First-principles data

When an O atom (bonded to 1 In and 2 Ga; 2.63 Å from the defect) at interstitial H (charge -1; as H on metal; nearest metals Ga at 1.7 Å, Zn at 1.8 Å, Ga at 2.8 Å, Ga at 3.0 Å and Ga at 3.1 Å) in amorphous InGaZnO_x (In/Ga/Zn molar ratio 1/4/1) is calculated with r²SCAN (remark: not checked against measurements; a learned potential made the glass; usually not the lowest form at this charge; without the cell's charged background, about 0.2 eV higher per unit of positive charge; with the core hole its sign may differ), the O 1s binding energy shift without final-state effects, relative to the O average in the defect-free film is -0.79 eV and the change in the atom's initial-state O 1s binding energy on introducing the defect is -0.44 eV.

We ran r²SCAN on an O atom (bonded to 4 In; to 3 In without the defect; 3.42 Å from the defect) at interstitial H (charge -1; as a hydroxyl; nearest metals Zn at 2.4 Å, In at 2.6 Å, In at 2.6 Å, In at 2.7 Å and In at 2.9 Å) in amorphous In-Zn-O with In:Zn = 5:1 (remark: not checked against measurements; a learned potential made the glass; metals trap two of the electrons, and in HSE06 such forms are almost never as stable as charge +1; includes a lasting rearrangement of the glass; without the cell's charged background, about 0.2 eV higher per unit of positive charge; with the core hole its sign may differ) and found that its O 1s binding energy shift without final-state effects, relative to the O average in the defect-free film is 0.17 eV and its change in the atom's initial-state O 1s binding energy on introducing the defect is -0.04 eV.

When an O atom (bonded to 2 Ga and 1 Zn; 3.41 Å from the defect) at an O vacancy (charge 0; the missing O was bonded to 2 Ga and 1 Zn; nearest metals Ga at 1.6 Å, Ga at 1.6 Å, Zn at 2.3 Å, Ga at 2.9 Å and Ga at 3.2 Å) in amorphous Ga-Zn-O with Ga:Zn = 5:1 is calculated with r²SCAN (remark: not checked against measurements; a learned potential made the glass; with the core hole its sign may differ), the O 1s binding energy shift without final-state effects, relative to the O average in the defect-free film is 0.06 eV and the change in the atom's initial-state O 1s binding energy on introducing the defect is 0.17 eV.